Simulation summary

At the PBEsol level, the (100) facet of perovskite CaHfS<sub>3</sub> (3.5-Å-thick slab) shows an electron affinity of 4.78 eV.

At the r²SCAN level, the (110) facet of tetragonal Ba<sub>2</sub>SrMg [P4/mmm] (15.3-Å-thick slab) shows a mean distance to the nearest neighbour of 3.832 Å, a distance between the film's outermost nuclei of 12.50 Å and a shortest distance between two atoms of 3.612 Å.

At the r²SCAN level, the point defect S<sub>O</sub> (site 4 of 4) in orthorhombic NbVO<sub>5</sub> [Pnma] (1 of 20 replaced) shows a substitution energy of 2.83 eV.

According to r2SCAN+D3(BJ), a sheet of rhombohedral TiSe<sub>2</sub> [R-3m] (thickness 1 layer) has a density of states within about 0.2 eV of the Fermi level of 0.272 states/eV per atom.